Calculated properties

We ran r2SCAN+rVV10 on potassium manganate(VII) (Pnma, No. 62) (spin-unpolarized) and found that its crystallographic density Dx is 2.92 g/cm3 and its cohesive energy per atom is 4.20 eV/atom. Measurements on KMnO4 (Pnma) find a cohesive energy of 2203.8 kJ/mol (enthalpy of atomisation at 298 K). Measurements on KMnO4 (orthorhombic, Pnma) find a density of 2703 kg/m³ (298 K). When a Sc₆Rb₇O₁₂(0001) slab (P6̄2m, No. 189) is calculated with r2SCAN+rVV10, the work function Φ is 2.78 eV. We ran r2SCAN on a V₇Sc₄C₉(512̄) slab (Cm, No. 8) and found that its surface energy γ is 1.42 J/m2. We ran r2SCAN on Sr2BiRuO6 (C2/m) and found that its shear modulus is 39 GPa and its E is 106 GPa. We ran PBEsol on Mo₂TaC₃ (P6₃/mmc, No. 194) and found that its formation energy is -0.33 eV/atom. When a Be₂CuNi(110) slab (Fm3̄m, No. 225) (slab: large) is calculated with r2SCAN, the hydrogen adsorption energy calculated with the r²SCAN functional is -0.63 eV, the *CH₃ adsorption energy ΔE from r2SCAN is 0.40 eV and the atomic hydrogen adsorption energy minus CH₃ adsorption energy from the r²SCAN meta-GGA is -1.04 eV. We ran HSE06, as a correction to r2SCAN+rVV10 on a HgAs₂O₆(101̄2) slab (P3̄1m, No. 162) and found that its ionization energy (HSE06) is 8.47 eV. When Be₁₂Zn₄Se₁₅ (I4̄3m, No. 217) is calculated with HSE06, the theoretical lowest direct bandgap is 3.20 eV and the theoretical band gap with SOC is 3.12 eV. We ran HSE06 on CsRbSrSnO4 (I-4) and found that its net magnetic moment μ is 0.00 μB per atom. When a HfGeAs(001) slab (P4/nmm, No. 129) (slab: large) is calculated with BEEF-vdW, on RPBE's structures, the E_ads(H) from BEEF-vdW is -0.20 eV. When an Al₃OsLu₂(101̄0) slab (P6₃/mmc, No. 194) is calculated with r2SCAN, the surface energy γ is 1.51 J/m2. When a Bi₄Pt₃Pd(112̄0) slab (P3̄m1, No. 164) is calculated with PBEsol, the work function Φ is 4.38 eV. We ran r2SCAN on a barium metasilicate(010) slab (Pnma, No. 62) and found that its surface energy γ is 0.78 J/m2. When Nb₂Ti₂Mg₅C₃O₆ (P3̄m1, No. 164) is calculated with r2SCAN, the shear modulus is 144 GPa and the E is 350 GPa. When KZr2Se3S (Cmcm) is calculated with r2SCAN+rVV10, the net magnetic moment μ is 0.07 μB per atom. We ran r2SCAN on In₂CuPS₂ (I4̄m2, No. 119) and found that its crystallographic density Dx is 4.73 g/cm3, its formation energy ΔEcp relative to the most competing phases is 16 meV/atom and its cohesive energy per atom is 3.53 eV/atom. We ran r2SCAN+rVV10 on W₄BaN₆ (Pmm2, No. 25) and found that its formation energy is -0.81 eV/atom. When Cs₃FeMo₂S₆O₂₄ (P3̄, No. 147) is calculated with r2SCAN+U, the shear modulus is 19 GPa and the E is 47 GPa. We ran HSE06 on Lu2Te3 (C2/m) and found that its theoretical lowest direct bandgap is 1.94 eV and its theoretical band gap with SOC is 0.99 eV. When the (111) surface of Cs3ErAs2 (Ia-3) is calculated with r2SCAN (remark: 4f levels left out), the valence band maximum below the vacuum level is 1.70 eV. We ran r2SCAN on Ta2Se (P4/nmm) and found that its shear modulus is 36 GPa and its E is 91 GPa. When Mg₃CuYS₅ (Cmcm, No. 63) is calculated with r2SCAN, the bulk modulus is 77 GPa. We ran r2SCAN on Li₅W₃O₁₂H (P1̄, No. 2) and found that its crystallographic density Dx is 4.60 g/cm3, its formation energy ΔEcp relative to the most competing phases is 35 meV/atom and its cohesive energy per atom is 5.53 eV/atom. When TaTiB₃ (Cmcm, No. 63) is calculated with r2SCAN, the formation energy is -1.01 eV/atom.